Q: What does HSE06 hybrid DFT give for the Au interstitial in monoclinic HfO2 (total spin moment of 0 μB in the +1 charge state and 1 μB in the 0 charge state) (remark: one charge is never the lowest (negative U); the host also self-traps holes; such barriers missed their lab check, and real ones can be far lower)?
A: The classical thermal barrier for hole capture from the 1D configuration-coordinate model, starting charge state 0 is 2.31 eV and the nonradiative hole capture barrier in the Marcus approximation, charge state 0 before capture is 1.82 eV.